First-principles data

Within r2SCAN+rVV10, an As_Se center in tantalum diselenide (TaSe2) (space group #194) (sublattice concentration 1/16) (remark: doubtful: the cell isn't fully relaxed) is found to have a density of states within about 0.4 eV of the Fermi level of 0.608 states/eV per atom.